DFT results

Q: What does optB88-vdW//rev-vdW-DF2 give for the surface reaction CO(ad) → C(ad) + O(ad) on Ir(111) with coadsorbed carbon at 3.9 atoms/nm² (in-plane cell area 1.03 nm²) (remark: not checked against measurements; the search may have missed a lower arrangement of the layer)?
A: The reaction energy at infinite separation of the adsorbed species is 2.43 eV.

Q: What does HSE06 on r²SCAN geometries give for a Ga atom (bonded to 5 O; 3.74 Å from the defect) at an O vacancy (charge 0; the missing O was bonded to 2 In, 1 Ga and 1 Zn; nearest metals In at 2.0 Å, In at 2.1 Å, Ga at 2.4 Å, Zn at 2.4 Å and In at 3.2 Å) in InGaZnO4 in the amorphous phase (remark: such values missed their lab check; a learned potential made the glass)?
A: The NQCC C_Q for Ga-71 is 11.1 MHz.

Q: What does LAK give for Cl substituting for O in a stack of amorphous HfO2 sandwiched between TaN(001) electrodes, with 4.8 nm⁻² of excess O (interface 1, 2.0 Å from the electrode's outermost plane, site bonded to 2 Hf and 1 Ta, 8.0×10¹³ /cm²) (remark: one site in one model)?
A: The change in the electrode's Bader electron count caused by the defect is 0.42 and the atoms-in-molecules (AIM) net charge on the chlorine atom is -0.75 e.

Q: What does optB88-vdW//rev-vdW-DF2 give for CHCHCHCCH(ads) → CHCCHCHC(ads) + H(ads) on the Cu(111) surface (remark: the same calculation in rev-vdW-DF2 missed its lab check)?
A: The intrinsic activation energy of the surface step, from the adsorbed reactant is 1.16 eV.

Task: estimate the RPBE//rev-vdW-DF2 result for AlH3Br(ads) → AlH3(ads) + Br(ads) on the Mo(110) surface (remark: a bond is so stretched that an adsorbate may be little more than its pieces; no saddle, as the path falls straight to the products; further bonds break past the saddle).
Answer: peak energy of the proposed reaction pathway with respect to the adsorbed reactant 0.12 eV

Task: estimate the rev-vdW-DF2 result for SiCl3N(C(CH3)(NCH3))(CH3) adsorbed on the Si-terminated (111) surface of CoSi2 (remark: a lower, chelated state may have been missed).
Answer: ΔZPE of adsorption 0.03 eV, total net Bader charge summed over the adsorbate atoms -1.16 e, change in work function due to adsorption of one adsorbate per 1.49 nm² -0.43 eV and highest adsorbate normal-mode frequency (harmonic approximation) 3034 1/cm

Q: What does DFT (PBEsol) give for the bcc W(110) / 7 H atoms per nm² / bcc W(110) junction (listed from the bottom up, close-packed rows parallel) (remark: the same calculation in r2SCAN missed its lab check; an idealized interface)?
A: The work of separation at the weakest cut is 6.00 J/m².

Task: estimate the transition-state theory on rev-vdW-DF2//r²SCAN+rVV10 result for the reaction N-H* + Ru(EtCp)(dmpd) → N-Ru(dmpd)* + EtCpH (Ru(EtCp)(dmpd) = (2,4-dimethylpentadienyl)(ethylcyclopentadienyl)ruthenium) at a full inhibitor layer of acetic acid (bound by AcOH + NH2* → C2H3O2* + NH3; 4.3 per nm²), less one molecule per cell, on amorphous Si3N4 with 4.3 NH2 and 4.3 NH per nm² (1.16 nm² cell, gas at 10 Pa) (remark: not checked against measurements; a spectator ligand has slipped on or left its metal; its edge-sharing tetrahedra may be unusually reactive; one patch of a glass that a learned potential made; the slab has a lower form; with estimated vibrations).
Answer: lg(r_net / s⁻¹) per site, competing pathways excluded, T = 150 °C -28.0, lg(r_net / s⁻¹) per site, competing pathways excluded, T = 250 °C -23.1 and lg(r_net / s⁻¹) per site, competing pathways excluded, T = 350 °C -19.8

Task: estimate the rev-vdW-DF2 result for Rh(CH3C(O)CHC(CH2)O)(acac)2 adsorbed on Rh(111) precovered with 23.5 B per nm² (1.57 nm² cell, acac: acetylacetonate) (remark: the surface itself rearranges; the layer rearranges into a higher form than its reference, and a lower one may exist; the layer has a lower arrangement that the search missed; the search may have missed a lower arrangement of the layer).
Answer: total net Bader charge summed over the adsorbate atoms -2.86 e, adsorbate-induced work function change -1.47 eV and highest adsorbate normal-mode frequency (harmonic approximation) 3105 1/cm

Task: estimate the PBEsol on r²SCAN+rVV10 geometries result for a free-standing (110) slab of tetragonal (P42/nmc) HfO2 with 6 cation layers (orientation given for a 3.6 × 3.6 × 5.2 Å bulk cell, top and bottom each with 1 × (O exchanged for 2 F) per 26 Å²) (remark: not checked against measurements; it may have no barrier to the lower form; only metastable).
Answer: surface energy σ (mean of both faces, relative to the crystal and free HF and H2O at 0 K) 0.4 J/m², energy measured from bulk monoclinic (P21/c) and reservoirs of free HF and H2O at 0 K 238.9 meV per cation and absolute vacuum-level difference between the two surfaces 0.11 eV

Q: What does B2GP-PLYP-D3(BJ)//ωB97X-D3(BJ) give for dissociative electron capture by gaseous CH3OO to form the O2⁻ anion and neutral CH3 (parent molecule: methylperoxyl radical) (remark: not checked against measurements)?
A: The Eth (thermochemical, 0 K) is 0.81 eV.

Task: estimate the scalar-relativistic r²SCAN result for a pair of neutral Lu and Tl atoms in vacuum (lowest electronic state found, relative to the separated-atom limit) (remark: not checked against measurements).
Answer: interaction potential at an internuclear distance of 0.45 Å 7623.3 eV, interaction potential at an internuclear distance of 0.5 Å 5358.0 eV, interaction potential at an internuclear distance of 0.6 Å 2725.3 eV, interaction potential at an internuclear distance of 0.7 Å 1501.2 eV, interaction potential at an internuclear distance of 0.8 Å 865.1 eV and interaction potential at an internuclear distance of 0.9 Å 516.2 eV

Q: What does transition-state theory on optB88-vdW//r²SCAN+rVV10 give for the reaction [C2H2N3]* + Ru(EtCp)2 → EtCp* + [C2H2N3]Ru(EtCp) (Ru(EtCp)2 = bis(ethylcyclopentadienyl)ruthenium) at a full inhibitor layer of 1,2,4-triazole (bound by triazole + OH* → C2H2N3* + H2O; 3.4 per nm²) on amorphous SiO2 with 4.1×10¹⁴ OH/cm² (1.45 nm² supercell, gas pressure 10 Pa) (remark: not checked against measurements; a higher saddle may lie on the way; from a constrained structure, not a true saddle; one patch of a glass that a learned potential made; the by-product is still bonded; the slab has a lower form; with estimated vibrations)?
A: The log10(k_−1/s⁻¹) for the reverse step at 250 °C is 0.9.

Q: What does transition-state theory on rev-vdW-DF2//r²SCAN+rVV10 give for butanethiol adsorbed on pristine Ru(0001) (A = 1.01 nm² per cell) (remark: this method missed its lab check on desorption)?
A: The Arrhenius activation energy for molecular desorption (250 °C) is 1.71 eV, the decadic logarithm of the molecular desorption rate constant in s⁻¹ at 150 °C is -2.1, the decadic logarithm of the molecular desorption rate constant in s⁻¹ at 250 °C is 1.8, the decadic logarithm of the molecular desorption rate constant in s⁻¹ at 350 °C is 4.5 and the decadic logarithm of the molecular desorption rate constant in s⁻¹ at 450 °C is 6.3.

Q: What does PBEsol on r²SCAN geometries give for the midpoint of the 1/6[11-2](111) slip path in a random fcc Ag0.917Al0.083 alloy (segregation not included) (remark: not checked against measurements)?
A: The γ-surface energy is 105 mJ/m².

Q: What does TASK on r²SCAN geometries give for InP:Si (F-43m, [Si] = 1.2×10²¹ cm⁻³, 6.25% of the In sublattice) (non-SOC calculation, ordered array of charge-neutral dopants, undoped r2SCAN+rVV10 cell parameters) (remark: not checked against measurements)?
A: The doping-induced valence band edge shift (aligned at the host cores) is -0.124 eV, the Bloch spectral weight of the VB edge is 93 %, the Si contribution to the valence band maximum is 0.6 %, the ΔEC on doping (host-core aligned) is -0.241 eV, the unfolded spectral weight of the conduction band minimum is 93 % and the Si share of the CB edge is 4.4 %.

Q: What does HSE06-D3(BJ)//r²SCAN+rVV10 give for the reaction C (second layer) + Si (top layer) → C (top layer) + Si (second layer) (direct exchange between the top two layers; the two bonded atoms swap places directly, with no adatom or vacancy to help) on chlorine-covered silicon (001)-2×1 surface with its in-plane lattice parameter changed by +1.5% (A = 2.44 nm² per surface cell) (remark: not checked against measurements)?
A: The reaction energy (negative = exothermic) is 1.23 eV.

Q: What does HSE06 on r²SCAN geometries give for P-4m2 Si3Ge with 3.12% of the Ge atoms replaced by P (3.8×10²⁰ cm⁻³) (ordered alloy, neutral dopants in a periodic supercell, undoped r2SCAN lattice parameters, without SOC) (remark: this method missed its lab check; the sampled k-points may miss some valleys)?
A: The Fermi level position above the VBM is 1.149 eV, the electron Drude effective mass is 0.422 m_e and the Drude plasma frequency is 1.11 eV.

Task: estimate the transition-state theory on rev-vdW-DF2//r²SCAN+rVV10 (no better than guessing on published processes) result for the initial uptake of tetrakis(dimethylamido)hafnium after the inhibitor acetylacetone (enol) (100 Pa; a full layer wherever it stays) on pristine W(110) against AlN(0001) whose top-layer Al atoms carry NH2 (75%) or NH3 (25%) (10 Pa precursor partial pressure) (remark: this method missed its lab check on sticking probabilities; first steps on ideal surfaces, not a film's selectivity; this approach missed its lab check on selectivity; uptake on W(110) may be too high).
Answer: log10 uptake rate on W(110) minus log10 uptake rate on AlN at 150 °C -12.3, log10 uptake rate on W(110) minus log10 uptake rate on AlN at 250 °C -10.4 and log10 uptake rate on W(110) minus log10 uptake rate on AlN at 350 °C -9.1

Task: estimate the rev-vdW-DF2//r²SCAN+rVV10 result for a neutral O atom on N's site in clean GaN(000-1) 2x2, Ga adatom model (A = 1.05 nm² per surface cell) (remark: r2SCAN+rVV10 missed its lab check; includes a rearrangement of the surface; the polar slab has an unscreened field; the reference has a trapped carrier, so it depends on that one's depth).
Answer: segregation energy from the fifth atomic layer to the top atomic layer (a site that bears an adatom) (negative if favourable) -0.73 eV and segregation energy from the fifth to the third atomic layer (negative if favorable) -0.46 eV

Q: What does hybrid DFT (HSE06) give for wz-AlN with a cation-site Ga concentration of 16.7% (no applied stress, one SQS realization with cell contents Al40Ga8N48)?
A: The low-frequency dielectric constant for E ⊥ c, clamped cell is 7.97 and the static dielectric constant parallel to c at constant strain, ε∥^S is 9.28.

Q: What does DFT (r2SCAN) give for a Zn atom (bonded to 4 O at 1.92 to 2.06 Å) in amorphous InZnO_x (In/Zn = 1/3) (defect-free, melt-quenched sample 1) (remark: such values missed their lab check; a learned potential made the glass)?
A: The ⁶⁷Zn NMR quadrupolar coupling parameter C_Q is 14.6 MHz and the EFG tensor asymmetry is 0.85.

Q: What does transition-state theory on r²SCAN+rVV10 give for the reaction SiH2* → Si* + H2(g) (elimination from an adsorbed fragment; the group's H leaves with one of its own H atoms) bridging the two atoms of one dimer (Ge and Ge) on otherwise clean Si(001)-2×1, with its top layer of Ge (2.36 nm² cell) (remark: not checked against measurements; a higher saddle may lie on the way)?
A: The log10 of the rate coefficient for crossing the barrier, in s⁻¹, at 400 °C is 0.5, the log10 of the rate coefficient for crossing the barrier, in s⁻¹, at 600 °C is 3.3, the log10 of the rate coefficient for crossing the barrier, in s⁻¹, at 800 °C is 5.2 and the log10 of the rate coefficient for crossing the barrier, in s⁻¹, at 1000 °C is 6.4.

Q: What does LAK on r²SCAN geometries give for gallium-doped 3C-SiC (F-43m) with [Ga_C] = 4.5×10²⁰ cm⁻³ (0.926% of that sublattice) (periodically doped with neutral impurities, r2SCAN cell parameters from before doping, excluding SOC) (remark: not checked against measurements)?
A: The theoretical mean energy of the minority-spin Ga p level in the gap (above the valence band edge) is 1.17 eV, the theoretical bottom of the minority-spin Ga p level in the gap (above the valence band edge) is 1.13 eV, the theoretical top of the minority-spin Ga p level in the gap (above the valence band edge) is 1.21 eV, the filling of the minority-spin Ga p level in the gap is 67 % and the share on Ga of the minority-spin Ga p level in the gap is 30 %.